DFT results

At the PBEsol level, Nb3TaB3C (Cm) shows a bulk modulus of 292 GPa.
At the PET-OMAD-S (machine-learned potential) level, beta-tungsten diphosphide (under biaxial strain of +2% in the (001) plane) shows a lowest optical phonon at the zone centre (negative if imaginary) of 141.7 cm⁻¹.